DFT results

Formula, Symmetry, Theory, Reflection dip wavelength λ_dip [nm], dip reflectance [%]
MnRh4Sc3, "R-3m, no. 166", DFT-r2SCAN, 410, 35